[HSE06 on r2SCAN geometries] low-density a-InGaZnO4 model with ρ = 5.24 g·cm⁻³, O atom (bonded to 1 In, 1 Ga and 1 Zn at 1.84 to 2.11 Å), defect-free, melt-quenched sample 4 (remark: such values missed their lab check; a learned potential made the glass): quadrupole coupling C_Q of ¹⁷O = 6.08 MHz